Q: What does r²SCAN+rVV10 give for a surface W atom (bonded to O and 10 W, and to C of the adsorbate; 1.1 Å below the adsorbate-free surface's top heavy atom; one of 2 alike) beside the adsorbed product of the step InMe3 → InMe2* + Me* on W(110)-(2×1) with 0.5 ML of O in threefold hollow sites (adsorbate coverage of 0.88 per nm²) (remark: the product may have lower forms)?
A: The bond distance R(W–O) is 2.09 Å, the length of the shortest tungsten–tungsten bond is 2.64 Å, the largest bond length d(W–W) is 3.22 Å and the W(surface)-C(adsorbate) bond distance is 2.27 Å.